Computed values

* O3 adsorbed on InP(100)-(2×2), ending in P dimers with one H each, coverage 0.72 per nm², intact: r²SCAN+rVV10 (remark: at best metastable, as a reacted form is lower in r2SCAN+rVV10; a bond of the surface opens) closest bonding distance of adsorbate O to surface In 2.26 Å, closest bonding distance of adsorbate O to surface P 1.64 Å, largest adsorption-induced change in O-O bond length 0.314 Å
* Si(OEt)4 adsorbed on hydroxylated bixbyite In2O3(111), with 3.4 bridging OH per nm², coverage 0.56 per nm², intact: r²SCAN+rVV10 closest bonding distance of adsorbate O to surface In 2.29 Å, closest bonding distance of adsorbate Si to surface O 1.79 Å, maximum adsorption-induced Si–O bond length change 0.099 Å, maximum adsorption-induced C–O bond length change -0.018 Å